DFT results

## orthorhombic (Pca2_1) Hf0.5Zr0.5O2(001) ferroelectric capacitor with Ta-terminated TaN(111) electrodes at zero bias, 6 cation planes thick, ordered alloy, rock-salt TaN strained to fit the film, abrupt single-domain model, polarization counted from cubic fluorite, at the interface that the polarization points away from
r²SCAN+rVV10 results
remark: not checked against measurements; an electrode reconstructed
number of contacts from film Zr to electrode Ta, normalized by interface area: 13.9 per nm²
minimum distance between Zr in the film and Ta in the electrode: 3.00 angstrom
average Zr(film)–Ta(electrode) contact distance: 3.50 angstrom